formula & symmetry & case & method & remark & result \\
\hline
gas-phase dissociative electron attachment e⁻ + GeH(OMe)2 → Ge(OMe)2 + H⁻ & - & - & PBE0-D3(BJ)//ωB97X-D3(BJ) & not checked against measurements & 0 K thermochemical threshold energy 0.52 eV \\
hydroxylated monoclinic ZrO2(-111), with 4.5 bridging OH per nm² & - & reaction O-H* + Ru(tmm)(CO)3 → O-Ru(CO)3(tmm·H)* (Ru(tmm)(CO)3 = tricarbonyl(trimethylenemethane)ruthenium) at a full inhibitor layer of trimethoxy(propyl)silane (bound by Si(nPr)(OMe)3 + H* → SiC5H13O2* + CH4O; 2.3 per nm²), 1.33 nm² cell, gas at 10 Pa & transition-state theory on HSE06-D3(BJ)//r²SCAN+rVV10 & not checked against measurements; from a constrained structure, not a true saddle; with estimated vibrations & Arrhenius activation energy Ea with the adsorbed state as initial state, T = 250 °C 3.76 eV; common logarithm of the forward reaction rate coefficient (per second, from the adsorbed state) at 250 °C -23.0; log10 γ (γ = reaction probability per collision) at 250 °C -36.1 \\
4H-SiC & P6₃mc & Co incorporated on the C sublattice (Co_C), 4H, C(k) site, q = +1, off-center Co (vacancy-interstitial-like), no phonon-carrier scattering, orientational average & PBEsol (partly with r²SCAN force constants) + T-matrix and Boltzmann transport & the same calculation in r2SCAN missed its lab check on dopants that give free carriers; the defect's scattering is probably a little low; from a small supercell, whose images affect the defect strongly; rough, as a distortion around the defect is nearly unstable & critical defect density nc for a 10% loss of lattice thermal conductivity (LTC) at 300 K 1.9e+18 cm⁻³; critical defect density nc for a 50% loss of lattice thermal conductivity (LTC) at 300 K 2.7e+19 cm⁻³ \\
dissociation of adsorbed CH₂OH into adsorbed HCHO and an adsorbed H atom on Si-terminated IrSi(011) (axes b < a < c) & - & - & RPBE//rev-vdW-DF2 & not checked against measurements & reaction energy relative to isolated adsorbed species, without coadsorbate interactions -0.64 eV \\
O-site vacancy in 1:2 In:Zn amorphous oxide (cation atomic ratio) & - & mean over samples & HSE06 + transition-state theory with r²SCAN prefactors & a learned potential made the glass; not checked against measurements & Ea(D) of the defect (q = +2, 100–400 °C) 1.19 eV \\
a free-standing (110) film of 6 cation layers cut from tetragonal (P42/nmc) HfO2 & - & indexed on a 3.6 × 3.6 × 5.2 Å cell, with 2 × (O replaced by 2 F) on each face per 26 Å² cell & r²SCAN+rVV10 & not checked against measurements & bulk energy of the parent phase with respect to monoclinic P21/c bulk 127.8 meV per cation \\
vapor-phase conversion of Ir(CH₂CHCH₂)(CO)₂ into Ir(CH₂CHCH₂)(SiH₃)₂(CO)₂ via Si₂H₆ oxidative addition & - & - & ωB97X-D3(BJ) & - & Δ‡S at 298 K and 1 bar (singlet PES, referenced to separated reactants) -173.6 J/(mol K); zero-point energy correction to the activation enthalpy from separated reactants (singlet pathway) 6.3 kJ mol⁻¹ \\
cubic RuAl & Pm3̄m & Cl diffusing interstitially, at 1 bar Cl₂, assuming a dilute solution and no compound formation & RPBE + harmonic transition-state theory on rescaled r²SCAN geometries and vibrations & not checked against measurements; the small cell strains the saddle, raising its energy & log₁₀[Φ/(atoms m⁻¹ s⁻¹)] at 100 °C -65.9; log₁₀[Φ/(atoms m⁻¹ s⁻¹)] at 400 °C -28.6; log₁₀[Φ/(atoms m⁻¹ s⁻¹)] at 800 °C -11.3 \\
gas-phase ion-pair formation e⁻ + GeCl2(NMe3) → GeCl(NMe3)⁺ + Cl⁻ + e⁻ & - & - & B2GP-PLYP-D3(BJ)//ωB97X-D3(BJ) & not checked against measurements & 0 K thermochemical threshold energy 6.56 eV \\
HBr-covered MgO(100) (8.5 HBr/nm², initially bare) & - & reaction HBr(g) → HBr(surface, split or whole), simulation cell with a 1.41 nm² cross-section parallel to the surface & RPA@PBEsol//r²SCAN+rVV10 & not checked against measurements; a rebuilt layer, which a real surface needn't reach & integral reaction energy at this coverage, averaged from zero coverage -1.16 eV \\
the gas-phase dissociative ionization e⁻ + SnF2(OH)2 → SnF(OH)2 + F⁺ + 2 e⁻ & - & - & PBE0-D3(BJ)//ωB97X-D3(BJ) & not checked against measurements & 0 K thermochemical threshold energy 21.97 eV \\
the gas-phase dissociative electron attachment e⁻ + Rh(OAc)2 → Rh(OAc)⁻ + OAc & - & - & ωB97M-V//ωB97X-D3(BJ) & not checked against measurements; a ground state's spin is unsure & 0 K thermochemical threshold energy 3.24 eV \\
cubic diamond (C) & - & interstitial C (Cᵢ), charge -1, spin 1/2, about C2v symmetry, nucleus: C with 4 C at 1.56 to 1.58 Å, 2.56 Å from the atom with the most spin, mean of 2 alike & HSE & - & carbon-13 contact hyperfine coupling 9.63 MHz; b(¹³C) (where A∥ = a + 2b) 0.92 MHz; atomic spin population (Voronoi partitioning) 0.008 electrons; s-projected spin magnetization within the atom's PAW sphere 0.001 electrons; integrated p spin density inside the atomic PAW sphere -0.001 electrons \\
dissociation of adsorbed SiCl₃F into adsorbed SiCl₃ and an adsorbed F atom on Si-terminated PtSi(011) (axes b < a < c) & - & - & harmonic transition-state theory on RPBE//rev-vdW-DF2 & - & log10 kb (s⁻¹ per site, unit coverages) at 300 °C -7.4; base-10 logarithm of the reactive sticking coefficient at 300 °C -15.6 \\
bare GaN(10-10) & - & etch step *NH2 + *NH → *N + NH3(g) (NH3 forming from NH2 and a neighbouring NH; once the site has reacted with 3 HF), 0.99 nm² cell & r²SCAN+rVV10 & not checked against measurements; a better way to the gas may need less & desorption energy of the gas-phase product 2.00 eV \\
β-phase Si₃N₄(0001) with surface group densities of 6.0 nm⁻² (NH₂) and 6.0 nm⁻² (NH) & - & reaction Mo(CO)6 → Mo(CO)5* + CO (neutral ligand's displacement), cell cross-section 1.50 nm² parallel to the surface & r²SCAN+rVV10 & - & change in activation energy on including ZPE, with the adsorbed state as the initial state -0.03 eV; difference in zero-point energy between the transition state and the separated reactants -0.01 eV; zero-point correction to E_ads before reaction 0.01 eV; ZPE(separated products) − ZPE(separated reactants) -0.03 eV \\
gas-phase ion-pair formation e⁻ + Ru(EtCp)Et → Ru(EtCp)⁺ + C2H5⁻ + e⁻ & - & - & ωB97M-V//ωB97X-D3(BJ) & not checked against measurements & 0 K thermochemical threshold energy 8.89 eV \\
reaction Mo((CH3)3CN)2(N(CH3)2)2* → Mo(CH3C(CH2)(CH3)N)((CH3)3CN)(N(CH3)2)2* + H* on Mo(321) precovered with 5.4 Al per nm² & - & 1.67 nm² of surface per periodic cell & harmonic transition-state theory on RPBE//rev-vdW-DF2 & may be too fast, as any rise to the separated fragments isn't counted & base-10 logarithm of the reactive sticking coefficient at 300 °C -23.9 \\
bond-breaking step that turns adsorbed AlClI into adsorbed AlCl plus iodine adatom on Al/Co-terminated CoAl(110) & - & - & optB88-vdW//rev-vdW-DF2 & the same calculation in rev-vdW-DF2 missed its lab check; a bond is so stretched that an adsorbate may be little more than its pieces & activation barrier relative to the adsorbed reactant 0.18 eV \\
ring opening of adsorbed cyclo[C(CH₂CH₃)(O)CHCHCHCH] to CH₃CH₂C(O)CHCHCHCH* on Ir(111) & - & - & rev-vdW-DF2 & not checked against measurements & reaction energy relative to isolated adsorbed species, without coadsorbate interactions -0.16 eV \\
bixbyite In₂O₃(111) after fluorination to 3.4 bridging F atoms per nm² & - & etch step *InF2 + *O + HF(g) + HF(g) → *InF2-F + *O-H + HF(g) (HF splitting its H-F bond over InF2 and O, with a second HF as the proton's relay), computational cell spanning 1.78 nm² in the surface plane & r²SCAN+rVV10 & - & length of the newly formed In–F bond in the product 2.02 Å; length of the newly formed O–H bond in the product 1.00 Å \\
clean Cu(111) & - & reaction AlCl3 → AlCl2* + Cl*, surface cell area 0.88 nm², p = 10 Pa & transition-state theory on rev-vdW-DF2//r²SCAN+rVV10 & this method missed its lab check on sticking probabilities & Arrhenius activation energy Ea with the adsorbed state as initial state, T = 250 °C 0.21 eV; common logarithm of the forward reaction rate coefficient (per second, from the adsorbed state) at 250 °C 10.5; log10 kr (reverse reaction, kr in s⁻¹) at 250 °C 11.5; log₁₀ of the forward reaction rate per surface site (s⁻¹) at 250 °C, back reaction ignored 4.3 \\
wurtzite-type Al₀.₆₇Sc₀.₃₃N with yttrium substituted on 2.08% of the cation sites & - & 0 GPa, Al₃₁Sc₁₆YN₄₈ quasirandom supercell, single configuration, one polar domain & r²SCAN+rVV10 & not checked against measurements & C11 305 GPa; C12 149 GPa; C13 135 GPa; C33 204 GPa; C44 102 GPa \\
ScNiGa2 & Cmcm & r2SCAN structure, axes a < c < b & r²SCAN & - & ⟨vF⟩ 5.46 ×10⁵ m/s \\
amorphous In-Ga-Zn oxide (In:Ga:Zn = 1:3:6) & - & In atom (bonded to 4 O; to 5 O without the defect; 2.84 Å from the defect) at an O vacancy holding one H (charge +1; as H on metal; the missing O was bonded to 1 In, 1 Ga and 2 Zn; nearest metals Ga at 1.9 Å, Zn at 2.0 Å, Zn at 2.4 Å, In at 2.8 Å and Zn at 3.6 Å) & r²SCAN & such values missed their lab check, which had only other elements; a learned potential made the glass & C_Q(¹¹⁵In) 285 MHz; electric-field-gradient (EFG) asymmetry η 0.26 \\
Si–Ge bond cleavage in Si(GeH₃)₃-GeH₃ (a cluster model of SiGe) by HF in aqueous solution & - & 3 added explicit waters, c(etchant) = 1 mol/L, along the associative path & r²SCAN-D4/SMD//B3LYP-D4 & this method missed its lab check; the change with temperature is unreliable; rough, as its top isn't a saddle; ωB97M-V's barriers for Ge and SiGe are far above those from measured etch rates & log10 of the Eyring rate constant per bond (s⁻¹) at 80 °C and 1 M etchant -7.1 \\
ionizing collision of an electron with a free TeO₂Cl₂ molecule producing TeO₂Cl + Cl⁺ + 2e & - & - & CCSD(T)//ωB97X-D3(BJ) & not checked against measurements & 0 K thermochemical threshold energy 15.32 eV \\
RhF adsorbed on Rh(111) precovered with 6.0 N per nm² & - & 1.01 nm² cell & RPBE//rev-vdW-DF2 & the same calculation in rev-vdW-DF2 missed its lab check on clean surfaces; the layer has a lower arrangement that the search missed & formation energy E_f with respect to solid rhodium and gaseous HF and H₂ 1.05 eV; weakening of adsorption relative to the clean surface (positive if weaker) 0.04 eV \\
gas-phase DEA reaction GeH₃(OH) + e⁻ → GeH₂(OH)⁻ + H & - & - & CCSD(T)//ωB97X-D3(BJ) & not checked against measurements & 0 K thermochemical threshold energy 1.86 eV \\
W(CO)₆/fluorinated w-ZnO(101̄0) (11.9 F nm⁻²) & - & not dissociated, surface concentration 0.75E14 cm-2 & rev-vdW-DF2//r²SCAN+rVV10 & not checked against measurements; the surface is metastable, as it has a lower form & adsorption energy (negative if bound) -0.45 eV \\
Y₂O₃(111) (bixbyite phase, hydroxylated, 3.1 μ-OH/nm²) + 4.1 adsorbed HF/nm² & - & removal of one surface atom as H2O(g), simulation cell with a 1.94 nm² cross-section parallel to the surface & RPBE//r²SCAN+rVV10 & not checked against measurements; an upper bound & removal energy at the easiest site found, with any ligands taken from the surface 0.74 eV \\
zinc-blende InP & - & Ca incorporated on the In sublattice (Ca_In), q = -1, defect density 1×10²⁰ cm⁻³, without phonon-carrier scattering & r²SCAN + T-matrix and Boltzmann transport & this method missed its lab check on dopants that give free carriers; the defect's scattering is probably a little low & thermal conductivity (lattice part, 200 K) 30.2 W m⁻¹ K⁻¹; thermal conductivity (lattice part, 400 K) 17.6 W m⁻¹ K⁻¹; thermal conductivity (lattice part, 600 K) 12.4 W m⁻¹ K⁻¹ \\